- BiRuO3 in No. 221: BEEF-vdW average volume per atom 12.9 Å³ per atom
- Ag2HgGeSe4 in No. 31, -1% biaxial strain in the (001) plane: N12 average volume per atom 26.0 Å³ per atom